C8H6Cl2HgN4 (P2/c) by r2SCAN+rVV10 -> m*_DOS,h 6.5 m_e, effective density of states for holes at T = 300 K 4.2e+20 cm^-3, energy spacing of the two uppermost valence bands 0.00 eV
monoclinic SrSnBr4 (C2/m) by r2SCAN+rVV10 -> m*_DOS,h 2.0 m_e, effective density of states for holes at T = 300 K 7.2e+19 cm^-3, energy spacing of the two uppermost valence bands 1.26 eV
triclinic ScPuBr4 (P-1) by r2SCAN+rVV10 -> m*_DOS,h 7.1 m_e, effective density of states for holes at T = 300 K 4.7e+20 cm^-3, VB1–VB2 splitting in the spin channel of the VBM 0.18 eV
orthorhombic CuScGeSe3 (Cmcm) by r2SCAN -> m*_DOS,h 2.0 m_e, effective density of states for holes at T = 300 K 7.2e+19 cm^-3, energy spacing of the two uppermost valence bands 0.44 eV
HfTeS4 (P2/m) by r2SCAN+rVV10 -> m*_DOS,h 0.69 m_e, effective density of states for holes at T = 300 K 1.4e+19 cm^-3, energy spacing of the two uppermost valence bands 0.63 eV
monoclinic Rh2TeSeBr2 (Cm) by r2SCAN+rVV10 -> m*_DOS,h 2.5 m_e, effective density of states for holes at T = 300 K 9.7e+19 cm^-3, energy spacing of the two uppermost valence bands 0.26 eV
triclinic C6H6CdN10O2S (P-1) by r2SCAN+rVV10 -> m*_DOS,h 8.8 m_e, effective density of states for holes at T = 300 K 6.6e+20 cm^-3, energy spacing of the two uppermost valence bands 0.01 eV
triclinic Al3(PO4)2F3·7H2O (P-1) by r2SCAN+rVV10 -> m*_DOS,h 15 m_e, effective density of states for holes at T = 300 K 1.4e+21 cm^-3, energy spacing of the two uppermost valence bands 0.04 eV
MgMoO4 (C2/c) by r2SCAN+rVV10 -> m*_DOS,h 3.8 m_e, effective density of states for holes at T = 300 K 1.8e+20 cm^-3, energy spacing of the two uppermost valence bands 0.25 eV
monoclinic C2H5N4O3PZn (P21/c) by r2SCAN+rVV10 -> m*_DOS,h 12 m_e, effective density of states for holes at T = 300 K 1.1e+21 cm^-3, energy spacing of the two uppermost valence bands 0.00 eV
Tl2Sr(SeO3)2 (C2/m) by r2SCAN+rVV10 -> m*_DOS,h 2.2 m_e, effective density of states for holes at T = 300 K 8e+19 cm^-3, energy spacing of the two uppermost valence bands 0.28 eV
triclinic NbSeSCl2 (P-1) by r2SCAN+rVV10 -> m*_DOS,h 4.4 m_e, effective density of states for holes at T = 300 K 2.3e+20 cm^-3, energy spacing of the two uppermost valence bands 0.88 eV